HSE06 gives an O6 Ti1 V1 Y2(1 1 1) slab (P2₁/c) (outermost layer 3 O, subsurface O, from the bulk band edges) an EA of 2.66 eV.

HSE06 gives an ordered Sr₀.₇₅Ca₀.₂₅CuO₂(0 1 0) slab (Pmmm) (outermost layer Cu₄O₄, subsurface Sr₃CaO₄, from the bulk band edges) an EA of 4.08 eV.

HSE06 gives an Ag2 Hg1 Se2 Sn1 Te2(0 0 1) slab (C2) (outermost layer a half-occupied layer of Hg, subsurface Te, from the bulk band edges) an EA of 4.97 eV.

r2SCAN predicts that a Mo2 N7 Sr5(1 1 1) slab (P1̄) (outermost layer Sr, subsurface Sr and N, from the bulk band edges) (remark: The ionisation energy lies outside the usual range, so it may be wrong) has an EA of 0.19 eV.

HSE06 predicts that an ordered In₀.₂₅Al₀.₇₅Sb(1 0 0) slab (P4̄3m) (outermost layer In (out of InAl), subsurface 2 Sb, from the bulk band edges) has an EA of 3.19 eV.

HSE06 gives an Ag1 Ga1 Mg2 Te4(1 1 0) slab (I4̄2m) (outermost layer AgGaTe₂, subsurface Te, from the bulk band edges) an EA of 3.75 eV.

HSE06 predicts that a monoclinic GaAlO₃(2 0 1̄) slab (C2/m) (outermost layer a half-occupied layer of Al, subsurface 2 O, from the bulk band edges) has an EA of 3.39 eV.

r2SCAN predicts that a Cu1 Nd1 S3 Sr1(1 0 1) slab (Pnma) (outermost layer Cu, subsurface S and S, from the bulk band edges) (remark: 4f levels left out) has an EA of 4.31 eV.

HSE06 predicts that an ordered AgGaSe₁.₅S₀.₅(1 1 0) slab (C2) (outermost layer Ag, subsurface Se, from the bulk band edges) has an EA of 4.29 eV.

r2SCAN gives an ordered Sr₀.₅Ca₀.₅N(3 1 1̄) slab (C2/m) (outermost layer Ca, subsurface Sr₂N₄, from the bulk band edges) an EA of 1.90 eV.

r2SCAN gives an Ag2 As1 O6 V1(0 0 1) slab (P1̄) (outermost layer a half-occupied layer of O, subsurface Ag, from the bulk band edges) an EA of 5.07 eV.

r2SCAN predicts that a Ca1 Nb1 O4(0 0 1) slab (P1̄) (outermost layer 2 O, subsurface Ca, from the bulk band edges) has an EA of 4.35 eV.